BaSr3Cl8 in Pm-3m / HSE06 hybrid DFT / calculated least direct gap 6.59 eV / calculated band gap with spin-orbit coupling 6.59 eV
SmBi$_{2}$O$_{4}$Br in P4/mmm, #123 / HSE06 hybrid DFT (remark: 4f levels left out) / calculated least direct gap 2.82 eV / calculated band gap with spin-orbit coupling 2.02 eV / calculated least direct gap with spin-orbit coupling 2.67 eV
Zr$_{3}$SiO$_{8}$ in I$\bar{4}$2m, #121 / HSE06 hybrid DFT / calculated least direct gap 5.86 eV / calculated band gap with spin-orbit coupling 5.66 eV
rubidium silver hafnium sulfide (RbAg$_{3}$HfS$_{4}$) in P$\bar{4}$3m, #215 / HSE06 hybrid DFT / calculated least direct gap 3.17 eV / calculated band gap with spin-orbit coupling 2.34 eV / calculated least direct gap with spin-orbit coupling 3.10 eV
SrAsS$_{3}$ in P2$_{1}$/c, #14 / HSE06 hybrid DFT / calculated least direct gap 3.34 eV / calculated band gap with spin-orbit coupling 3.19 eV
SrZnCl4 in I41/a / GW (G₀W₀@r²SCAN) / calculated least direct gap 7.55 eV / quasiparticle weight at valence top 0.80 / quasiparticle weight at conduction bottom 0.85 / calculated band gap with spin-orbit coupling 7.52 eV / calculated least direct gap with spin-orbit coupling 7.52 eV
Li$_{2}$MnV(P$_{2}$O$_{7}$)$_{2}$ in P1, #1 / HSE06 hybrid DFT / calculated least direct gap 2.18 eV
C$_{24}$H$_{32}$N$_{4}$O$_{6}$ in P$\bar{1}$, #2 / HSE06 hybrid DFT / calculated least direct gap 4.35 eV / calculated band gap with spin-orbit coupling 4.33 eV
C$_{4}$H$_{5}$N$_{3}$S in P2$_{1}$/c, #14 / HSE06 hybrid DFT / calculated least direct gap 3.52 eV / calculated band gap with spin-orbit coupling 3.49 eV
thallium silver gallium fluoride (TlAg$_{2}$GaF$_{6}$) in R$\bar{3}$, #148 / HSE06 hybrid DFT / calculated least direct gap 4.48 eV / calculated band gap with spin-orbit coupling 4.35 eV / calculated least direct gap with spin-orbit coupling 4.37 eV
AgCu(SO4)2 in C2/m / HSE06 hybrid DFT / calculated least direct gap 0.29 eV
silver copper neptunium sulfide (Ag$_{2}$Cu$_{2}$NpS$_{4}$) in C2/m, #12 / HSE06 hybrid DFT / calculated least direct gap 1.49 eV